Simulation summary

Ge2Bi2Se5, atomically thin sheet, biaxially strained in plane by +0.5% by DFT-PBEsol → mh* (harmonic average over directions) 0.755 m_0, total energy per atom referenced to zero strain 0.294 meV per atom, average in-plane stress (tensile positive) 0.786 N/m
BiSr2SbO4BrCl in Pm, No. 6, under 2 GPa by MGGAC → mh* (harmonic average over directions) 1.442 m_0
C12H30I4N2 in C2/m, No. 12, under 3 GPa by hybrid DFT (HSE06) (remark: doubtful) → mh* (harmonic average over directions) 2.853 m_0
Sc2SSe2 in C2/m, No. 12 by DFT (r2SCAN) → mh* (harmonic average over directions) 0.435 m_0
C8H20Cl4Se2Sn in P21/c, No. 14 by r²SCAN+D3(BJ)-ATM → mh* (harmonic average over directions) 3.066 m_0
SeOI2 in P21/c, No. 14, under 1 GPa by r²SCAN+D3(BJ) → mh* (harmonic average over directions) 1.108 m_0
C5H4O3 in P21/c by r²SCAN+D3(BJ) → mh* (harmonic average over directions) 8.758 m_0
Ga2O3 in Pnma, +1.5% uniaxial strain along [100] by r²SCAN+D3(BJ) → mh* (harmonic average over directions) 3.289 m_0, total energy per atom referenced to zero strain 1.942 meV per atom, axial stress under uniaxial loading (tensile positive) 3.921 GPa
MgLaPS in R-3m, No. 166 by DFT-PBEsol → mh* (harmonic average over directions) 0.583 m_0, Voigt–Reuss–Hill shear modulus 28.88 GPa, polycrystalline Young's modulus (Hill) 75.41 GPa, elastic stiffness constant C11 100.9 GPa, elastic stiffness constant C12 56.30 GPa
monoclinic CBr4, under 6 GPa by vdW-DF2 → mh* (harmonic average over directions) 2.988 m_0
BiTaLi6O8 in Fmm2, No. 42, -3% [010] uniaxial strain, lateral dimensions fixed by DFT-PBEsol (remark: doubtful) → mh* (harmonic average over directions) 2.459 m_0
Mg3TeSe2 in Immm, No. 71 by DFT (LDA) → mh* (harmonic average over directions) 0.459 m_0, median energy of optical excitations 4.817 eV
C10H4F2O2S in Pnma, No. 62, under 6 GPa by r²SCAN+rVV10 → mh* (harmonic average over directions) 2.430 m_0
PdNiRb2Cs2Se4 in Pmm2, No. 25 by DFT (r2SCAN) (remark: doubtful) → mh* (harmonic average over directions) 2.497 m_0
CH7Ga3O in P-1, No. 2, ε_biax = -3.6% in the (010) plane by rVV10 → mh* (harmonic average over directions) 1.003 m_0, total energy per atom referenced to zero strain 1.248 meV per atom, half-trace of the in-plane stress tensor (compression negative) -0.269 GPa
Ca2TeF2 in P-3m1, No. 164 by vdW-DF2 (remark: doubtful) → mh* (harmonic average over directions) 0.690 m_0
Li4CaAs2 in R-3m, No. 166 by LMBJ → mh* (harmonic average over directions) 0.426 m_0
SiC2N4 in Pn-3m, +3% biaxial strain in the (001) plane, other dimensions held by DFT-PBEsol (remark: doubtful) → mh* (harmonic average over directions) 0.913 m_0
C6H6AlIO2 in P-1, No. 2, under 0.5 GPa by rev-vdW-DF2 (remark: doubtful) → mh* (harmonic average over directions) 2.339 m_0
TlLi2AsS4 in I-42m, No. 121, ε_biax = +1% in the (100) plane by DFT-PBEsol (remark: doubtful) → mh* (harmonic average over directions) 0.702 m_0
Mg3CdO4 in R-3m, No. 166 by DFT-PBEsol (remark: doubtful) → mh* (harmonic average over directions) 0.943 m_0
WCl6 in R-3, No. 148, strained +2.25% in shear between [1-100] and [11-20] by HSE06+D3 (remark: doubtful) → mh* (harmonic average over directions) 3.817 m_0
C16H4F6N2S2 in P-1, No. 2 by DFT (r2SCAN) (remark: doubtful) → mh* (harmonic average over directions) 5.540 m_0
AlN in Fm-3m, No. 225, +0.75% uniaxial strain parallel to [001] by rVV10 → mh* (harmonic average over directions) 0.669 m_0, total energy per atom referenced to zero strain 0.417 meV per atom, axial stress under uniaxial loading (tensile positive) 2.124 GPa
InVO4 in I41/a, +4.5% shear strain between [100] and [001] by GLLB-SC (remark: doubtful) → mh* (harmonic average over directions) 2.170 m_0
In2HgS4 in I-4, No. 82 by DFT (r2SCAN) → mh* (harmonic average over directions) 0.428 m_0
PtHf2S2Se4 in Cm, No. 8, +1% uniaxial strain parallel to [001] by rev-vdW-DF2 → mh* (harmonic average over directions) 0.402 m_0, total energy per atom referenced to zero strain 0.118 meV per atom, axial stress under uniaxial loading (tensile positive) 0.210 GPa
Cd4PbSe5 in Imm2, No. 44, -4.5% uniaxial strain parallel to [001] by TM (remark: doubtful) → mh* (harmonic average over directions) 3.775 m_0
Ni3CaSiGe3O12 in R-3, No. 148 by LDA+U (remark: doubtful) → mh* (harmonic average over directions) 4.438 m_0
SnSe in I4/m, No. 87, ε_biax = +0.8% in the (001) plane by DFT-PBEsol → mh* (harmonic average over directions) 0.344 m_0, total energy per atom referenced to zero strain 0.315 meV per atom, half-trace of the in-plane stress tensor (compression negative) 0.223 GPa; vs experiment: unstrained SnSe (orthorhombic, distorted NaCl, Pnma): hole mass = 0.15 m_e
CaTaNO2 in P4mm by DFT-PBEsol (remark: doubtful) → mh* (harmonic average over directions) 0.592 m_0
SnS in P21/m, No. 11, (001) biaxial strain, ε∥ = +2%, ε⊥ = 0 by optB88-vdW → mh* (harmonic average over directions) 0.206 m_0; vs experiment: unstrained SnS (orthorhombic, Pnma): hole mass = 0.95 m_e (density-of-states)